| formula | space group | functional | result |
|---|---|---|---|
| Mg15BeSn16P32 | P-4 | r²SCANh | average volume per atom 25 Å³ per atom |
| rhombohedral Ti2ZrScN4 | R-3m, #166 | r2SCAN | formation enthalpy -2.0 eV per atom |